HISS predicts that Cd₃ZnHgSe₃Te₂ in Cm, no. 8 has a volume of 29.5 Å³/atom.

PBEsol predicts that Si₃Ge₂Sn in I4̄m2, no. 119 (uniaxial strain ε = -1.2% along [001]) has an energy relative to the unstrained cell of 0.968 meV/atom and a uniaxial stress, positive in tension of -1.064 GPa.

LDA gives AsCl₂Br in P1, no. 1 (pressure: 8 GPa) (remark: without LO-TO splitting) a highest zone-center phonon of 332 cm-1.

r²SCAN gives Ti₃Sn in Pm3̄n, no. 223 a volume of 17.9 Å³/atom.

HSE06 gives BaSr3Mg2As4 in Cm (+1.5% uniaxial strain along [001], other dimensions held) a calculated band gap of 1.62 eV.

SOGGA predicts that IrPdCuGa in F4̄3m, no. 216 ((001) plane strained biaxially by +2%, remaining dimensions unchanged) has a density of states within about 0.2 eV of the Fermi level of 0.371 states/eV per atom, a mean Fermi velocity of 5.427 10⁵ m/s, an energy relative to the unstrained cell of 14.50 meV/atom and a mean in-plane stress, positive in tension of 8.627 GPa.

r²SCAN gives Ca₂Cd₂AsS₂Cl in Imm2, no. 44 (constrained to the Ca₂Mg₂AsS₂Cl lattice) (remark: doubtful) a mean electronic relative permittivity of 6.926 and a long-wavelength refractive index (mean over directions) of 2.632.

r2SCAN+D4 gives GaCl₂I in P1̄, no. 2 (pressure: 0.5 GPa) a calculated band gap of 3.55 eV.

SevenNet-0 (machine-learned potential) predicts that Ca3ZnAl3Sn2 in P-62m has a volume of 23.4 Å³/atom.

HSE06 predicts that GaIn3P4 in Pmn21 has a volume of 24.3 Å³/atom.

HSE06 predicts that barium lutetium tantalate in Fm3̄m, no. 225 has a calculated smallest direct gap of 5.071 eV.

MACE-MPA-0 (machine-learned potential) gives HfNb3Sn2 in Amm2 a bulk modulus of 147 GPa.